Calculated properties

Compound & Case & Functional & Remark & Result \\
\hline
hydroxylated monoclinic ZrO$_{2}$ (-111) facet with 4.5 μ-OH groups per nm² & surface Zr atom (bonded to 6 O; 1.3 Å below the adsorbate-free surface's top heavy atom) beside reacted Cl2 (split into Cl (on Zr) and ClHO (with OH from the slab, on Zr)), coverage = 0.75/nm2 & HSE06 ΔSCF on r2SCAN+rVV10 geometries & its lab check passed, but had no case like this; other products may be lower; less sure for a transition metal in a compound & zirconium 3d5/2 core-electron binding energy shift (ΔCEBE) from the same level in the substrate 0.42 eV \\
amorphous SiO$_{2}$ with a surface OH density of 4.1 nm⁻² & Zr atom (in a molecule with no bond to the surface; bonded to 4 N) of intact adsorbed Zr(NEtMe)4, coverage = 0.69/nm2 & PBEsol ΔSCF on r2SCAN+rVV10 geometries & not checked against measurements; one small patch, and a learned potential made the glass; the surface is metastable, as it has a lower form; at best metastable, as a reacted form is lower; less sure for a transition metal in a compound & core-level Zr 3d5/2 binding-energy shift (relative to Zr bonded to 4 N in gaseous Zr(NEtMe)4) 0.82 eV \\